Simulation summary

Crystal  Space group  Theory  Remark  Bulk modulus [GPa]
tetragonal YSi2NbO8  I-4m2, #119  PET-OMat-S (machine-learned potential)  -  192
rhombohedral AlSiP  R3m, #160  PET-OMAD-S (machine-learned potential)  -  84
monoclinic NbTlO4  P2/c, #13  GGA-PBEsol  -  143
hexagonal MgSi5  P-6m2, #187  GGA-PBEsol  -  80
orthorhombic FeNbW  Imma, #74  GGA-PBEsol  -  222
monoclinic ordered CuAlSe0.5S1.5  C2, #5  GGA-PBEsol  -  86
Pb2TeBr2  R-3m  LDA  -  25
monoclinic Nb2PbO6  C2/m, #12  MACE-MPA-0 (machine-learned potential)  -  91
orthorhombic Y3ZnN  Pmmm, #47  HSE  -  66
hexagonal SnCuNi2  P63/mmc, #194  PET-OMat-S (machine-learned potential)  -  132
trigonal Ti2ZrS5Se  P3m1, #156  rVV10  -  40
tetragonal CdK2SiTe4  I-42m, #121  GGA-PBEsol  -  20
Ba2IrPdO6  Fm-3m  GGA-PBEsol  not the ground state; doubtful  137
L10 IrTa  -  AM05  -  304
tetragonal Ni2NbTi3  P4/mmm, #123  PET-OMat-S (machine-learned potential)  -  141
AgPt7Ge2  Cm  GGA-PBEsol  -  210
HfWRuC  P-6m2  SevenNet-l3i5 (machine-learned potential)  -  258
orthorhombic LaMgNO  Pmc21, #26  MACE-MPA-0 (machine-learned potential)  -  86
rhombohedral ZrHf2N2  R3m, #160  GGA-PBEsol  -  201
NiAs-type SnIr  P63/mmc, #194  PET-OMAD-S (machine-learned potential)  -  165
tetragonal ZnTiZr  I4mm, #107  PET-OMat-S (machine-learned potential)  -  97
YRu2Zn2C  P4/mmm  HSE  -  170
monoclinic Sn2Cd3Te5  C2/m, #12  PET-OMAD-S (machine-learned potential)  -  50
tetragonal Cd2RuSc2  I4/mmm, #139  GGA-PBEsol  -  89
cubic IrTaSi  F-43m, #216  PET-MAD-S 1.6 (machine-learned potential)  -  208
monoclinic RbCs5Cl2Br4  C2/m, #12  MACE-MPA-0 (machine-learned potential)  -  12
RuNiGaAl  Pmmm  HSE  -  205
KGaO2  I-42d  GGA-PBEsol  -  66
MgHfF6  Fm-3m  PET-MAD-S 1.6+D3(BJ) (machine-learned potential)  -  81
cubic InLa7  Fm-3m, #225  HSE  -  28
Sr4MgSe5  R-3m  PET-OMAD-S (machine-learned potential)  -  46
triclinic In2CdSeTe3  P1, #1  PET-OMat-S+D3(BJ) (machine-learned potential)  -  28